Calculated properties

We ran r²SCAN on V₅Al₂C₃ (#166) and found that its bare intraband plasma frequency ħω_p is 3.50 eV, its lowest bare plasma energy over all polarisations is 1.41 eV, its lowest plasmon energy is 13.41 eV, its solar-weighted absorptance of an optically thick sample is 48 %, its visible light transmission (VLT) through a 10 nm film is 27 % and its width of the photon-energy range with hyperbolic dispersion is 0.00 eV.